HfTiS4 (space group P-4m2) / DFT-PBEsol / mean atomic volume 19 Å³ per atom
tetragonal AlYAs2 (space group P4/mmm) / PET-OMat-S (machine-learned potential) / mean atomic volume 23 Å³ per atom
HgBe3S2Te2 (space group P3m1) / PET-OMat-S (machine-learned potential) (remark: doubtful: it relaxed to a cell whose proportions differ from the given one's by over 8%) / mean atomic volume 24 Å³ per atom
orthorhombic ordered Ga0.5Al0.5BN2 (space group Amm2), +2% uniaxial strain along [100] / SevenNet-l3i5+D3(BJ) (machine-learned potential) / mean atomic volume 8 Å³ per atom